Computed values

Crystal	Symmetry	System	Method	Calculated E_gap [eV]	observed
Al2Se3	Cc	+2% biaxial strain in the (001) plane	HISS	3.42	unstrained Al2Se3 (α, monoclinic, Cc): band gap 3.1 eV
InAlB2N4	Pmm2	-	evGW@r2SCAN	3.71	-